{"compound": "alpha-AgGaO2", "observed": "band gap 2.38 eV (α, delafossite)", "method": "HSE06", "calculated widest gap near the Fermi level [eV]": 2.027, "calculated gap between filled and empty levels [eV]": 2.027}
{"compound": "Cu2B2SSe3", "space_group": "C2", "system": "P substituting for S, 1 in 4", "method": "HSE06", "calculated widest gap near the Fermi level [eV]": 1.574, "calculated gap between filled and empty levels [eV]": 0.383, "net spin moment of the cell [μB]": 1, "largest spin moment on one atom [μB]": 0.161}
{"compound": "Cs2ThBr5I", "space_group": "I4mm", "system": "Ba_Cs defect, 1-in-8 replacement", "method": "HSE06", "calculated widest gap near the Fermi level [eV]": 4.078, "calculated gap between filled and empty levels [eV]": 0.537, "net spin moment of the cell [μB]": 1, "largest spin moment on one atom [μB]": 0.171}
{"compound": "ordered W0.5Mo0.5S1.5Se0.5", "space_group": "Imm2", "system": "vanadium atom occupying a Mo lattice site (site 1 of 2), 1-in-4 replacement", "method": "r2SCAN+rVV10", "calculated widest gap near the Fermi level [eV]": 0.680, "calculated gap between filled and empty levels [eV]": 0.000}
{"compound": "inverse perovskite Ca3SnO", "system": "Cl_O defect, 1-in-7 replacement", "method": "HSE06", "calculated widest gap near the Fermi level [eV]": 0.365, "calculated gap between filled and empty levels [eV]": 0.000}
{"compound": "SrPt4P6", "space_group": "C2/c", "method": "PBEsol", "calculated widest gap near the Fermi level [eV]": 0.345, "calculated gap between filled and empty levels [eV]": 0.345}
{"compound": "O2I", "space_group": "P21/c", "system": "V_O^0 defect (site 4 of 4), 24-site supercell", "method": "HISS", "calculated widest gap near the Fermi level [eV]": 3.009, "calculated gap between filled and empty levels [eV]": 3.009}
{"compound": "ordered AlP0.5As0.5", "space_group": "P-4m2", "system": "V_P^0 defect, 32-site supercell", "method": "LDA", "remark": "doubtful: the moment doesn't fit the electron count, so bands are partly filled on this k-mesh", "calculated widest gap near the Fermi level [eV]": 1.039, "calculated gap between filled and empty levels [eV]": 0.000}
{"compound": "MgGa2Se2Te2", "space_group": "P1", "method": "rev-vdW-DF2", "calculated widest gap near the Fermi level [eV]": 1.420, "calculated gap between filled and empty levels [eV]": 1.420}
{"compound": "CdHg2Zn3Te6", "space_group": "Pm", "system": "Cd_Hg^0 defect (site 1 of 2), 24-site supercell", "method": "r2SCAN0", "calculated widest gap near the Fermi level [eV]": 2.117, "calculated gap between filled and empty levels [eV]": 2.117}
{"compound": "Sr2CuO2Cl", "space_group": "R-3m", "system": "S substituting for O, 1 in 8", "method": "HISS", "calculated widest gap near the Fermi level [eV]": 4.662, "calculated gap between filled and empty levels [eV]": 4.662}
{"compound": "Be2H3BO5", "space_group": "P1", "system": "V_O^0 defect (site 2 of 5), 33-site supercell", "method": "r2SCAN+D3(BJ)", "calculated widest gap near the Fermi level [eV]": 4.761, "calculated gap between filled and empty levels [eV]": 4.761}